Simulation summary

Within LAK on r2SCAN geometries, an In atom (bonded to 5 O; 3.19 Å from the defect) at interstitial H (charge -1; as H on metal; nearest metals In at 1.8 Å, In at 2.0 Å, In at 2.4 Å, In at 3.2 Å and In at 3.6 Å) in a-In–Ga–Zn–O with cation ratio In:Ga:Zn = 4:1:1 (remark: such values missed their lab check, which had only other elements; a learned potential made the glass; the structure isn't a minimum in HSE06; usually not the lowest form at this charge; includes a lasting rearrangement of the glass) is found to have a quadrupole coupling C_Q of ¹¹⁵In of 231 MHz. A vacant La site in A-type La₂O₃ (net magnetization 0 μB (q = -1), 1 μB (q = -2), metastable geometry for q = -2) was studied in r2SCAN meta-GGA (remark: one charge is never the lowest (negative U); the carrier changes its orbital on the way; one vibration describes it poorly; the host also self-traps holes; from an extrapolated curve; such barriers missed their lab check, and real ones can be far lower), where its classical capture barrier from the configuration-coordinate curves (hole capture at charge -2) equals 0.16 eV and its Marcus capture barrier (hole capture at charge -2) equals 0.20 eV. Within r2SCAN with HSE06 band edges, Ti at the Al position in YAG (Y₃Al₅O₁₂) (site 16a, first coordination shell 6 × O, average site–O distance 1.92 Å) (remark: this method missed its lab check) is found to have a highest stable charge of 1 e. Co on Al's site in Ru2Al3 (I4/mmm) (the 2a Al site) was studied in GGA-PBEsol (remark: not checked against measurements; it's magnetic in only some functionals), where its formation energy relative to that of Co's most stable site (extreme Ru-rich limit, where a native defect costs no energy) equals 0.25 eV, its formation energy relative to that of Co's most stable site (extreme Al-rich limit, where a native defect costs no energy) equals 3.09 eV and its formation energy relative to that of Co's most stable site (chemical potentials midway between their two extremes) equals 1.28 eV. Within r2SCAN+rVV10, a gain peak (mostly the antisymmetric stretch of H bonded to two Si) in the infrared difference spectrum (after less before, reacting groups only, field normal to the surface, 20 cm-1 line width) of the step Cl* + H* → HCl(g) (with both atoms from the first of two neighbouring top atoms that aren't dimerised (SiH-Cl and SiH-H); each site atom also has an outer H) on otherwise H-covered Ge(001)-2×1, with its top layer of Si (2.6 nm² per periodic cell) (remark: not checked against measurements; this method's intensities are noisy on Si and Ge, and weak ones by twofold or more; the product may have lower forms) is found to have an infrared intensity gained (per cell, as that of one line of the same height) of 1.9 km/mol. the dissociative attachment process e + ICN → I + CN⁻ in the gas phase (parent molecule: cyanogen iodide) was studied in r2SCAN-D4//ωB97X-D3(BJ) (remark: not checked against measurements), where its thermochemical threshold energy at 0 K equals -0.45 eV. Within harmonic transition-state theory on RPBE//rev-vdW-DF2, the surface reaction RhCl(PF₃)₂(ads) + Si(ads) → Rh(PF₃)₂(ads) + SiCl(ads) on Rh(211) (remark: a bond is so stretched that an adsorbate may be little more than its pieces; the barrier may be far too high, as the path may not begin at the reactant's lowest pose; only an estimate, as no saddle converged; further bonds break past the saddle) is found to have a log10 of the forward rate constant in s⁻¹ (200 °C, per site at unit coverages) of 0.4, a log10 of the forward rate constant in s⁻¹ (300 °C, per site at unit coverages) of 2.5 and a log10 of the forward rate constant in s⁻¹ (400 °C, per site at unit coverages) of 4.0. Within a collision-limit estimate on PBE0-D3(BJ), the gas-phase reaction Te(SiMe3)2 → Te(SiMe3) + SiMe3 (remark: not checked against measurements; spin-orbit coupling is treated only roughly) is found to have a log10 of an upper bound on the high-pressure rate constant in s⁻¹ (200 °C) of -11.8, a log10 of an upper bound on the high-pressure rate constant in s⁻¹ (300 °C) of -6.4 and a log10 of an upper bound on the high-pressure rate constant in s⁻¹ (400 °C) of -2.5. Within r2SCAN+rVV10, HfO₂:Y,Ti (antipolar Pbca, Y = 6.25% of cations, Ti = 3.12% of cations, compensating V_O = 1.56% of O sites) (zero pressure, one Hf₂₉Y₂TiO₆₃ SQS) is found to have a volume per cation site of 33.14 Å³. the NH + N⁺ + 2e⁻ channel in the electron ionization of gas-phase N₂H (parent molecule: diazenyl radical) was studied in B2GP-PLYP-D3(BJ)//ωB97X-D3(BJ) (remark: not checked against measurements; the neutral has a lower form), where its thermochemical threshold energy at 0 K equals 20.36 eV. Within one-shot HSE06 on r2SCAN+rVV10 orbitals and geometries, a free-standing (011) film of 8 cation layers cut from monoclinic (P21/c) HfO2 (with 1 × (O replaced by NH) on each face per 37 Å² cell) (remark: not checked against measurements; sensitive to the arrangement of H) is found to have a change in ionisation energy from the bare film (from the bulk band edge, mean of both faces) of 0.04 eV. Within PBEsol on r2SCAN geometries, Sn at the Si position in NiSi (nickel silicide) (Pnma) (element-rich limits at μ_i = μ_i(pure element) or where a vacancy formation energy reaches zero, other compounds neglected) (remark: not checked against measurements) is found to have a solution energy (Ni-rich, Sn from bulk Sn) of 0.25 eV and a solution energy (Si-rich, Sn from bulk Sn) of 1.43 eV. the vapor-phase conversion of ScCl₃ to Sc((CH₃)₃CNH)Cl₂ by protonolysis with (CH₃)₃CNH₂ (byproduct HCl) was studied in PW6B95-D3(BJ)//ωB97X-D3(BJ) (remark: the same calculation in ωB97M-V missed its lab check on transition metals' reaction enthalpies), where its reaction enthalpy at 298 K equals 85.2 kJ/mol. Within r2SCAN meta-GGA, an O atom (bonded to 1 Ga and 3 Zn; to 2 In and 2 Zn without the defect; 3.76 Å from the defect) at interstitial H (charge -1; as a hydroxyl; nearest metals In at 2.5 Å, In at 2.6 Å, In at 2.8 Å, Zn at 2.8 Å and Ga at 3.0 Å) in a-In–Ga–Zn–O with cation ratio In:Ga:Zn = 1:1:2 (remark: such values missed their lab check; a learned potential made the glass; metals trap two of the electrons, and in HSE06 such forms are almost never as stable as charge +1; includes a lasting rearrangement of the glass) is found to have a quadrupole coupling C_Q of ¹⁷O of -2.61 MHz and a field-gradient asymmetry η of 0.52. Within DFT-LDA, polar orthorhombic (Pca21) Hf0.5Zr0.5O2 with Sc on 12.5% of the cation sites and Ta on 12.5% of the cation sites (stress-free, one quasi-random Hf12Zr12Sc4Ta4O64 cell, uniform polarization reversal through the tetragonal structure) (remark: not checked against measurements) is found to have a switching barrier of 65.7 meV per formula unit, an energy of the reversed state relative to the start, with the dopants left in place of -1.3 meV per formula unit and a spontaneous polarization (half the charge switched along c) of 57.5 μC/cm². the gas-phase silylation Ti(N(CH3)2)3Cp + SiH4 → Ti(N(CH3)2)2(SiH3)Cp + HN(CH3)2 was studied in ωB97X-D3(BJ), where its reaction entropy at 298 K and 1 bar equals 29.5 J/(mol K) and its zero-point contribution to the reaction enthalpy equals 12.0 kJ/mol.